[HSE06 (relaxed in HSE06) + transition-state theory with r2SCAN prefactors] hydrogen interstitial (H_i) in amorphous Ga2O3, per-site values, averaged (remark: a learned potential made the glass; not checked against measurements): log10(k/s⁻¹) for the lowest-barrier proton transfer between O atoms at 100 °C, q = +1 = 4.6, log10(k/s⁻¹) for the lowest-barrier proton transfer between O atoms at 250 °C, q = +1 = 7.0, log10(k/s⁻¹) for the lowest-barrier proton transfer between O atoms at 400 °C, q = +1 = 8.3
[LAK] Ca7Tl3N2 (space group Cmmm), geometry optimized at the r²SCAN level, axis convention c < a < b: G/A (ballistic) across (111) = 0.399 ×10¹⁵ S/m²
[harmonic transition-state theory on r2SCAN+rVV10//rev-vdW-DF2] Al(CH3)2Cl* + RhF6* -> Al(CH3)2ClF* + RhF5* on Al/Rh-terminated RhAl (110) (remark: the same calculation in rev-vdW-DF2 missed its lab check on barriers; no saddle, as the path falls straight to the products; further bonds break past the saddle): log10 of the backward rate constant in site⁻¹ s⁻¹ at 300 °C and unit coverages = -23.1
[transition-state theory on HSE06-D3(BJ)//r2SCAN+rVV10] amorphous Ta2O5 with 4.7 OH/nm², reaction O-[C3H9Si]* + HfCl4 → O-HfCl3* + [C3H9Si]Cl at a full inhibitor layer of (dimethylamino)trimethylsilane (bound by SiMe3(NMe2) + H* → SiC3H9* + C2H7N; 3.9 per nm²), less one molecule per cell,, 1.27 nm² slab cell, gas phase at 10 Pa (remark: not checked against measurements; one patch of a glass that a learned potential made; the slab has a lower form; with estimated vibrations): log10 of the forward rate constant from the adsorbed state (s⁻¹) at 250 °C = -7.7
[scalar-relativistic PBE0] isolated neutral B–Sr atom pair, lowest-lying state found, classical elastic scattering, repulsive part of the interaction, vs. relative kinetic energy (remark: not checked against measurements): σm at 100 eV = 2.52 Å², σm at 300 eV = 1.36 Å², σm at 1000 eV = 0.591 Å², σm at 3000 eV = 0.242 Å²
[r2SCAN+rVV10] isolated titanium adatom on an unsupported 2H-MoTe2 monolayer (remark: the same atoms are lower as another defect; such values missed their lab check): acceptor ionization energy (0/-) = 1.36 eV, trap depth Ec − Et (0/-) = -0.18 eV, CTL (0/-1) w.r.t. vacuum = -3.72 eV
[LAK on r2SCAN geometries] a-InGaZnO (In:Ga:Zn = 1:1:4), Zn atom (bonded to 4 O; 3.59 Å from the defect) at an O vacancy (charge +2; the missing O was bonded to 1 In, 1 Ga and 1 Zn; nearest metals In at 2.3 Å, Zn at 2.5 Å, Ga at 2.7 Å, In at 3.4 Å and In at 3.5 Å) (remark: such values missed their lab check; a learned potential made the glass): ⁶⁷Zn C_Q = 25.3 MHz
[LAK + defect scattering theory] Mo3Si (trimolybdenum silicide) (space group Pm-3n), Pt(Si) (remark: not checked against measurements): dρ_0/dc (c → 0) = 16.2 μΩ cm per at.%
[ωB97M(2)//PBE0-D3(BJ)] gaseous WOI2: energy of the broken-symmetry singlet relative to the triplet = 15.8 kJ/mol
[B3LYP-D4/C-PCM] the third intermediate in the aqueous cleavage of the Si-O bond of Si(OSiH3)(OH)2-OSiH3 (a cluster model of SiO2) by HF with H3O⁺, 3 further explicit waters, etchant at 1 mol/L, its parts already together, associative path; at this point: adduct: silicon–oxygen separation along the bond to the leaving group = 1.905 angstrom, length of the new Si-F bond = 1.689 angstrom, entering group–reaction centre–leaving group bond angle = 178 deg
[r2SCAN ΔSCF on r2SCAN+rVV10 geometries] clean Cu(111) surface, surface Cu atom (bonded to 9 Cu, and to N of the adsorbate; 0.2 Å above the adsorbate-free surface's top heavy atom) beside intact adsorbed imidazole, at a coverage of 1.14/nm² (remark: its lab check passed, but had no case like this): Cu 2p3/2 BE (vs. EF, one-point calibration to experiment) = 932.56 eV, Cu 2p3/2 core-level shift with respect to the substrate line = -0.24 eV, ΔBE_initial(Cu 2p3/2) vs. substrate peak = -0.11 eV, Cu 2p3/2 final-state shift vs. the substrate line = -0.13 eV
[DFT (r2SCAN)] wurtzite ZnO co-doped with Li (8.33% of cation sites) and Sc (8.33% of cation sites), fully relaxed, single Zn40Li4Sc4O48 SQS (remark: the same calculation in HSE06 missed its lab check): calculated electronic band gap (counting any defect levels) = 1.5 eV
[optB88-vdW//rev-vdW-DF2] BHF_ads on molybdenum (111) (remark: the same calculation in rev-vdW-DF2 missed its lab check): E_form (ref. BH3(g), HF(g), H2(g)) = -2.84 eV
[optB88-vdW on rev-vdW-DF2 geometries] hydroxylated α-Al2O3(0001) surface with 15.3 bridging OH groups per nm², ordered monolayer of the silanetriol C11H26O4Si (O-H* + R-Si(OH)3 → O-Si(OH)2R* + H2O, R = 11-hydroxyundecyl), surface density 5.11 molecules per nm², 1 in each cell (remark: this kind of calculation missed its lab check; such changes were mostly too negative; the silanes aren't cross-linked): coating-induced vacuum level shift without band bending = 1.74 eV
[scalar-relativistic LDA] isolated neutral Ti–Rb atom pair, lowest state found, impact parameter b = 0, vs. Ecm (remark: not checked against measurements): r_min(E = 1 eV) = 2.062 angstrom, r_min(E = 3 eV) = 1.875 angstrom, r_min(E = 10 eV) = 1.620 angstrom, r_min(E = 30 eV) = 1.357 angstrom, r_min(E = 100 eV) = 1.059 angstrom, r_min(E = 300 eV) = 0.809 angstrom
[hybrid DFT (HSE06)] rutile GeO2 (space group P42/mnm), interstitial F, in the lowest form on its migration path (remark: a rival form or path lies close; not checked against measurements): relaxation volume (charge state +1, electron reservoir at the VBM) = 11.9 Å3, charge-state +1 relaxation volume, Fermi level pinned to the conduction band edge = 20.4 Å3